[r²SCAN] Sc3Pd4Ga (P4/mmm): real part of the dielectric constant at a wavelength of 633 nm = -4.3, imaginary part of the dielectric function at 633 nm = 5.5
[r²SCAN] CaMg5 (Cmmm): real part of the dielectric constant at a wavelength of 633 nm = -20, imaginary part of the dielectric function at 633 nm = 9.5
[r²SCAN+rVV10] Cs3Ag2I7 (I4/mmm): real part of the dielectric constant at a wavelength of 633 nm = 0.79, imaginary part of the dielectric function at 633 nm = 1.5
[r²SCAN] Mg2CuAu5 (Pbam): real part of the dielectric constant at a wavelength of 633 nm = -12, imaginary part of the dielectric function at 633 nm = 8.3
[r²SCAN] SrMgZn3 (P4_2/mmc): real part of the dielectric constant at a wavelength of 633 nm = -14, imaginary part of the dielectric function at 633 nm = 14
[r²SCAN] Sc3Pt5 (Cmmm): real part of the dielectric constant at a wavelength of 633 nm = -1.6, imaginary part of the dielectric function at 633 nm = 20
[r²SCAN] Ba2PtAu2 (C2/m): real part of the dielectric constant at a wavelength of 633 nm = 3.5, imaginary part of the dielectric function at 633 nm = 11
[r²SCAN] LaMgZn11 (C2/m): real part of the dielectric constant at a wavelength of 633 nm = -19, imaginary part of the dielectric function at 633 nm = 40
[r²SCAN] Y2Pt6CuB (R-3m): real part of the dielectric constant at a wavelength of 633 nm = 2.9, imaginary part of the dielectric function at 633 nm = 25
[r²SCAN] Pd5Sb2 (C2/m): real part of the dielectric constant at a wavelength of 633 nm = -4.0, imaginary part of the dielectric function at 633 nm = 16
[r²SCAN] ZnGa (Cmcm): real part of the dielectric constant at a wavelength of 633 nm = -42, imaginary part of the dielectric function at 633 nm = 40
[r²SCAN+rVV10] Pt2Te3S (C2/m): real part of the dielectric constant at a wavelength of 633 nm = 10, imaginary part of the dielectric function at 633 nm = 20
[r²SCAN+rVV10] TlCa3I8 (R-3m): real part of the dielectric constant at a wavelength of 633 nm = 3.0, imaginary part of the dielectric function at 633 nm = 1.7
[r²SCAN] SrAlSi (P-6m2): real part of the dielectric constant at a wavelength of 633 nm = 8.6, imaginary part of the dielectric function at 633 nm = 5.0
[r²SCAN] SrRh3BAs (Cmcm): real part of the dielectric constant at a wavelength of 633 nm = 2.4, imaginary part of the dielectric function at 633 nm = 19
[r²SCAN] SrMgAu2Ge (Imm2): real part of the dielectric constant at a wavelength of 633 nm = -3.8, imaginary part of the dielectric function at 633 nm = 13
[r²SCAN] Sc4Pt3Au (R-3m): real part of the dielectric constant at a wavelength of 633 nm = -5.8, imaginary part of the dielectric function at 633 nm = 5.7
[r²SCAN] Co4Cu (I4/m): real part of the dielectric constant at a wavelength of 633 nm = -7.9, imaginary part of the dielectric function at 633 nm = 18
[r²SCAN] Ta4SiC2As (P-6m2): real part of the dielectric constant at a wavelength of 633 nm = 0.86, imaginary part of the dielectric function at 633 nm = 27
[r²SCAN] PaNi2H6 (P6/mmm): real part of the dielectric constant at a wavelength of 633 nm = 8.4, imaginary part of the dielectric function at 633 nm = 11
[r²SCAN+rVV10] GeNbTe (P4/nmm): real part of the dielectric constant at a wavelength of 633 nm = 16, imaginary part of the dielectric function at 633 nm = 11
[r²SCAN] Sr2Ag4Sn3Ge (P-4m2): real part of the dielectric constant at a wavelength of 633 nm = -7.4, imaginary part of the dielectric function at 633 nm = 6.9
[r²SCAN+rVV10] TlInS (P2_1/m): real part of the dielectric constant at a wavelength of 633 nm = 11, imaginary part of the dielectric function at 633 nm = 18
[r²SCAN] Ti4SnGeN2 (P-6m2): real part of the dielectric constant at a wavelength of 633 nm = 1.6, imaginary part of the dielectric function at 633 nm = 19